Simulation summary

C2Hf2NZr (P3m1, No. 156), (11-20) slab, slab thickness = 9.8 Å / DFT (LDA) / workfunction: 3.3 eV
RuCo3 (P-6m2), (11-20) surface, 3.8 Å film / PBEsol+SOC / workfunction: 4.5 eV
CaAu2In2, (100) film, about 9 Å thick (on the ordered crystal's own axes), with Ge for the outermost In / DFT-HSE06 / workfunction: 3.9 eV
LaNNi2Sb (Cmcm, No. 63), (100) slab, slab thickness = 5.6 Å / r2SCAN+rVV10 / workfunction: 4.1 eV